Calculated properties

HSE06-D3(BJ)//r²SCAN+rVV10 run on clean anatase TiO2 (001) slab, etch step CF3I(g) → CF3 (on 1 O and 1 Ti) + I (on 1 Ti), with the surface's Ti-O parted (CF3I breaking its C-I bond), 1.28 nm² cell (remark: not checked against measurements; the surface is metastable, as it has a lower form) finished: intrinsic activation energy (relative to the adsorbed reactant) = 2.03 eV, E_TS relative to the separated reactants = 0.97 eV, E_b,rev = 3.83 eV
binary-encounter-Bethe (BEB) theory on G0W0 levels//ωB97X-D3(BJ) run on gaseous MoO2Cl2(thf), name: dichlorodioxo(tetrahydrofuran)molybdenum (remark: not checked against measurements) finished: electron-impact ionization rate constant (Maxwellian EEDF, T_e = 2 eV) = 3.6e-16 m³/s, electron-impact ionization rate constant (Maxwellian EEDF, T_e = 3 eV) = 3.7e-15 m³/s, electron-impact ionization rate constant (Maxwellian EEDF, T_e = 5 eV) = 2.8e-14 m³/s, electron-impact ionization rate constant (Maxwellian EEDF, T_e = 10 eV) = 1.6e-13 m³/s
r²SCAN with a full core hole run on amorphous InGaZnO4 (cooled at 3 K/ps), mean spectrum of 8 random O atoms, defect-free, quenched sample 5, 1 eV broadening, energy scale calibrated to ZnO's measured peak (remark: not checked against measurements; a learned potential made the glass) finished: O K-edge XANES peak cross-section (only peak) = 0.97 Mb
HSE06 run on α-alumina [R-3c], C_Al–Zn_Al complex, charge +3, spin 3/2, about C3 symmetry, nucleus: O with 4 Al at 1.87 to 2.00 Å, 2.28 Å from the atom with the most spin, mean of 3 alike (remark: a state with opposed spins is lower; the ground state is unsure) finished: ¹⁷O hyperfine coupling (A_xx + A_yy + A_zz)/3 = -10.3 MHz, ¹⁷O dipolar hyperfine coupling T (A∥ = a_iso + 2T) = -9.22 MHz, C_Q(¹⁷O) = 3.26 MHz, η_EFG = 0.82, ∫(ρ↑ − ρ↓) dV over the atom's Voronoi cell = 0.158 electrons, s-orbital spin population in the atom's PAW sphere = 0.005 electrons
B3LYP-D4/C-PCM run on the aqueous cleavage of the Ge-O bond of Ge(OH)3-OGe(OH)3 (a cluster model of GeO2) by H3PO4, 1 further explicit water, etchant at 1 mol/L, associative path (remark: this method missed its lab check) finished: increase in Gibbs energy at 25 °C across the pair of points setting the barrier in ωB97M-V = 48.2 kJ mol⁻¹
ωB97M-V//ωB97X-D3(BJ) run on gas-phase reaction WCl5 + SiF(OSiH3)3 → WCl4F + SiCl(OSiH3)3, second reactant: a molecular model of a fluoride; surface modeled: silica (remark: not checked against measurements; strong spin-orbit coupling is left out) finished: ΔG_rxn (100 °C, 1 bar) = 20.1 kJ mol⁻¹, ΔG_rxn (200 °C, 1 bar) = 18.6 kJ mol⁻¹, ΔG_rxn (300 °C, 1 bar) = 17.2 kJ mol⁻¹, ΔG_rxn (400 °C, 1 bar) = 15.7 kJ mol⁻¹
r2SCAN run on amorphous gallium zinc oxide with an atomic Ga:Zn ratio of 1:1, O atom (bonded to 1 Ga and 3 Zn at 1.84 to 2.28 Å), defect-free, quenched sample 4 (remark: such values missed their lab check; a learned potential made the glass) finished: oxygen-17 quadrupolar coupling C_Q = -3.30 MHz, quadrupolar asymmetry = 0.27
rev-vdW-DF2//r²SCAN+rVV10 run on α-cristobalite SiO2(101) with 4.9 single silanols per nm², etch step (*O)3SiBr + HCl(g) → (*O)2SiBrCl + *OH (HCl breaking the Si-O back bond), 1.63 nm² cell (remark: r2SCAN+rVV10 missed its lab check on barriers) finished: energy barrier from the adsorbed reactants to the transition state = 1.72 eV
r²SCAN+rVV10//rev-vdW-DF2 run on CH3OH* → CH2OH* + H* on Mo(110) precovered with 1.8 CH2CHCHCH2/nm², 1.12 nm² cell (remark: not checked against measurements; the layer has a lower arrangement that the search missed) finished: reaction energy for separately adsorbed reactants and products = -0.89 eV
RPBE on r²SCAN geometries run on trimolybdenum silicide (Mo3Si) [Pm-3n], Fe in solid solution, rich limits set by the pure elements or spontaneous vacancies, ignoring other compounds (remark: not checked against measurements) finished: equilibrium interstitial diffusion activation energy Q in the Mo-rich limit, measured from its lowest-energy site = 5.17 eV, equilibrium interstitial diffusion activation energy Q in the Si-rich limit, measured from its lowest-energy site = 4.99 eV
RPBE//r²SCAN+rVV10 run on diamond(111), with one H on each top C atom, after adsorbing 2.3 HF per nm², reaction HF(g) → HF(surface, split or whole), 0.88 nm² cell (remark: r2SCAN+rVV10 missed its lab check on metals; a rebuilt layer, which a real surface needn't reach) finished: average reaction energy from zero to this coverage = 1.40 eV, mean energy change of the reaction on going from 1.1 nm⁻² to this coverage = -0.18 eV
rev-vdW-DF2 run on the reaction CH2NH2* → CHNH2* + H* on Ni/Si-terminated NiSi(010) (axes b < a < c) (remark: not checked against measurements) finished: reaction energy for separately adsorbed reactants and products = 0.30 eV
rev-vdW-DF2 run on single Sc dopant replacing a host atom 2.2 Å under the Nb(110) surface (remark: this method missed its lab check on pure metals) finished: Sc_Nb defect formation energy with chemical potentials from solid Sc and solid Nb = 0.64 eV, E_segr from a like site at 4.6 Å depth to this site (negative if exothermic) = 0.04 eV
PBEsol + harmonic transition-state theory on rescaled r²SCAN geometries and vibrations run on single He atom inserted into amorphous TiN, mean over cells, no tunneling (remark: not checked against measurements; for H in metallic glasses such barriers are mostly above the measured ones; a learned potential made the glass; may be off by several orders of magnitude) finished: lg(D/(m²·s⁻¹)) at 25 °C = -41.6, lg(D/(m²·s⁻¹)) at 100 °C = -34.6, lg(D/(m²·s⁻¹)) at 400 °C = -22.2
r²SCAN+rVV10 run on amorphous Si3N4 with F and NH surface densities of 4.3 and 4.3 nm⁻², respectively, etch step (*N)SiF3 + ClF3(g) → *N(ClF2) + SiF4(g) (ClF3 breaking the last Si-N back bond; once the site has reacted with 2 HF), at the Si that starts bonded to F at 1.57, F at 1.58, F at 1.58 and N at 1.67 Å, whose 1.67 Å bond breaks, 1.16 nm² cell (remark: its edge-sharing tetrahedra may be unusually reactive; one patch of a glass that a learned potential made; one site of one small amorphous model; the surface is metastable, as it has a lower form) finished: ZPVE term in ΔE_r (sep. reactants → sep. products) = -0.01 eV
RPBE on PBEsol geometries run on Ta [Im-3m], interstitial Ta at the 1/2⟨111⟩ screw dislocation, Burgers vector 1/2⟨111⟩, line along ⟨111⟩, one defect per 8.5 Å of line (remark: the same calculation in r2SCAN missed its lab check; may not be converged with the cell's size) finished: defect–dislocation binding energy, positive for attraction = 0.29 eV
LAK on r²SCAN geometries run on amorphous form of In2O3, O atom (bonded to 4 In; 3.85 Å from the defect) at interstitial H (charge +1; as a hydroxyl; nearest metals In at 2.5 Å, In at 2.6 Å, In at 2.7 Å, In at 2.8 Å and In at 3.0 Å) (remark: such values missed their lab check; a learned potential made the glass; the sign means little, as η is near 1) finished: oxygen-17 quadrupolar coupling C_Q = -1.51 MHz
DD-PBE0 on HSE06 geometries run on hexagonal gallium nitride, K_Ga, charge +1, spin 3/2, about Cs symmetry, nucleus: Ga with 4 N at 1.92 to 1.96 Å, 1.96 Å from the atom with the most spin, mean of 2 alike (remark: a state with opposed spins is lower; the ground state is unsure; the isotropic part lacks core polarization) finished: Fermi contact term for ⁶⁹Ga = -26.4 MHz, ⁶⁹Ga anisotropic hyperfine parameter b (A∥ = a + 2b) = 0.83 MHz
PBEsol run on single zinc atom on the (100) face of gold (remark: the same calculation in r2SCAN+rVV10 missed its lab check on metal adatoms) finished: E_ads (vs. isolated atom, negative = bound) = -1.981 eV
optB88-vdW//rev-vdW-DF2 run on reaction HfCp2Cl2* + Si* → HfCp2Cl* + SiCl* on Si-terminated HfSi(210) (axes b < c < a) (remark: this method puts whole depositions too far uphill) finished: reaction energy for separately adsorbed reactants and products = 0.58 eV
r²SCAN+rVV10 run on ScF3(100) at its fivefold site, ligand transfer F* + SnCl4 → Cl* + SnFCl3, which hands Cl to a top Sc atom (originally bonded to 5 F), 1.62 nm² cell (remark: this method missed its lab check on barriers; no saddle was found) finished: intrinsic activation energy (relative to the adsorbed reactant) = 2.04 eV, effective activation energy E_a,eff (largest uphill climb from any state to a later one, desorption included) = 2.04 eV
r²SCAN+rVV10 run on initially unpassivated ruthenium (0001) surface with iodine adsorbed to an areal density of 7.9 atoms/nm², removal of one surface atom as RuI(g), 0.76 nm² cell (remark: not checked against measurements; an upper bound) finished: lowest removal energy found among the sites, with any ligands supplied by the surface = 6.09 eV
LDA on r²SCAN+rVV10 geometries run on Pca2_1 Hf0.5Zr0.5O2(111) ferroelectric capacitor with Rh(111) electrodes under short-circuit boundary conditions, 6 cation planes thick, ordered alloy, fcc Rh strained to fit the film, abrupt single-domain model, polarization counted from cubic fluorite, with 1/2 F added for each outermost cation at its top interface, polarized toward the top interface (remark: not checked against measurements; rough, as the potential in the film isn't linear; the film became distorted at an interface) finished: out-of-plane electric field E_z inside the film (negative if antiparallel to P) = 1.6 MV/cm
harmonic transition-state theory on RPBE//rev-vdW-DF2 run on reaction Ir(MeCp)(cod)* + O* → Ir(cyclo[C(CH2)CHCHCHCH])(cod)* + OH* on Ir(111), cod: 1,5-cyclooctadiene (remark: an adsorbate's ring lies on the surface, and has nearly left its metal) finished: log10 of the reverse rate constant in s⁻¹ at 300 °C, per site at unit coverages = -8.2
r2SCAN run on TiTaN2 [I41/amd], F trapped at a vacancy of Ta, F next to 6 N and 2 Ta and 1 Ti, one Ti atom moved from its own site to a site of Ta (remark: the real crystal is probably full of vacancies, unlike this ideal one) finished: F LVM energy (lowest of 3 modes, fixed host) = 34 meV, energy quantum of the second-highest of the three localised fluorine vibrations with the host held fixed = 57 meV, highest vibrational mode energy ħω of F (host atoms fixed) = 61 meV
PBEsol at r²SCAN's lattice run on cubic yttrium oxide, Hf_Y–Si_Y complex, charge -2, C1 symmetry, local vibrational mode: the only one found about its light atoms, mainly a stretch of O-Si (remark: its lab check passed, but had no case like this) finished: vibrational frequency in the harmonic approximation = 637 cm-1
r2SCAN run on In-Ga-Zn oxide (amorphous, 3:1:1 metal atomic ratio), O vacancy holding one H (charge 0; as H on metal; the missing O was bonded to 2 In and 1 Zn; nearest metals In at 1.9 Å, Zn at 2.0 Å, In at 2.5 Å, Ga at 3.3 Å and In at 3.5 Å) (remark: not checked against measurements; a learned potential made the glass; it may ionize in a larger cell; this form is never the stable one in HSE06) finished: standard deviation of the full EPR spectrum due to In, Ga and H hyperfine splittings = 373.7 mT, standard deviation of the complete electron paramagnetic resonance line shape from hyperfine coupling to all indium, gallium and hydrogen nuclei but the single largest contributor = 30.1 mT, spin participation ratio (as a fraction of a cell of about 170 atoms) = 0.041
r2SCAN run on iridium monosilicide (IrSi) [Pnma], Ni_Ir finished: Ni Bader charge = -0.17 e, μ(Ni) = 0 μB, trace of the relaxation volume tensor = -3.6 Å^3, minimum Ni-Si distance = 2.35 Å, minimum Ni-Ir distance = 2.73 Å
r²SCAN+rVV10 run on fluorinated wurtzite ZnO(10-10) with 11.9 F per nm², surface Zn atom (bonded to 2 O and 2 F, and to O of the adsorbate; 2.6 Å below the adsorbate-free surface's top heavy atom) beside intact adsorbed acetic acid, coverage 0.75 per nm² (remark: the surface is metastable, as it has a lower form) finished: minimum Zn–O bond length = 1.91 Å, largest bonded Zn–O distance = 2.01 Å, minimum Zn–F bond length = 1.99 Å, largest bonded Zn–F distance = 2.04 Å, bond length between surface Zn and adsorbate O = 2.18 Å
HSE06 ΔSCF on r²SCAN geometries run on amorphous In-Zn oxide (In:Zn = 2:1), O atom (neighbours In at 2.11 Å (which has 4 O), In at 2.18 Å (6 O), In at 2.19 Å (5 O), In at 2.23 Å (5 O); 2.67 Å from the defect) at an O vacancy holding one H (charge -1; as H on metal; the missing O was bonded to 3 In; nearest metals In at 1.7 Å, In at 1.9 Å, In at 2.2 Å, In at 3.3 Å and In at 3.7 Å) (remark: not checked against measurements; a learned potential made the glass; it may ionize in a larger cell; metals trap two of the electrons, and in HSE06 such forms are almost never as stable as charge +1; without the cell's charged background, about 0.2 eV higher per unit of positive charge) finished: O 1s core-level binding energy shift relative to the O average in the defect-free film = 0.17 eV
r2SCAN run on SiC [F-43m], interstitial Na at the perfect screw dislocation, Burgers vector 1/2⟨110⟩, line along ⟨110⟩, core structure: glide set, reconstructed with a double period, one defect per 12.3 Å of line (remark: this method missed its lab check in Si) finished: defect–dislocation binding energy for q = +1, positive for attraction = 3.60 eV
LAK on r²SCAN geometries run on amorphous indium gallium oxide with an atomic In:Ga ratio of 2:1, In atom (bonded to 6 O; 2.89 Å from the defect) at interstitial H (charge -1; as a hydroxyl; nearest metals Ga at 2.4 Å, In at 2.5 Å, In at 2.7 Å, In at 2.9 Å and In at 3.0 Å) (remark: such values missed their lab check, which had only other elements; a learned potential made the glass; the structure isn't a minimum in HSE06; it may ionize in a larger cell; metals trap two of the electrons, and in HSE06 such forms are almost never as stable as charge +1) finished: C_Q(¹¹⁵In) = 258 MHz